DFT results

[r²SCAN ΔSCF on r²SCAN+rVV10 geometries] amorphous HfO2 with 6.7 OH per nm², Cl atom (bonded to Sn; accepting an H bond from O; one of 3 alike) of intact adsorbed SnCl4, coverage 0.84 per nm² (remark: not checked against measurements; one small patch, and a learned potential made the glass): core-level Cl 2p3/2 binding-energy shift (relative to Cl bonded to Sn in gaseous SnCl4) = -3.11 eV, initial-state part of the Cl 2p3/2 shift (relative to Cl bonded to Sn in gaseous SnCl4) = -2.02 eV, final-state (screening) part of the Cl 2p3/2 shift (relative to Cl bonded to Sn in gaseous SnCl4) = -1.09 eV
[r²SCAN ΔSCF on r²SCAN+rVV10 geometries] α-cristobalite SiO2(101) with 4.9 single silanols per nm², Cl atom (in Cl3HW; bonded to W; Cl-W 2.27 Å) of the adsorbed product of the step O-WCl4* + AlHMe2 → O-WHCl3* + AlMe2Cl (earlier: WCl5 binds at O-H and loses Cl as HCl), coverage 0.61 per nm² (remark: not checked against measurements; the product may have lower forms; less sure, as electrons probably drifted into a level that the hole pulls down): core-level Cl 2p3/2 binding-energy shift (relative to Cl bonded to H in gaseous HCl) = -2.67 eV, final-state (screening) part of the Cl 2p3/2 shift (relative to Cl bonded to H in gaseous HCl) = -2.52 eV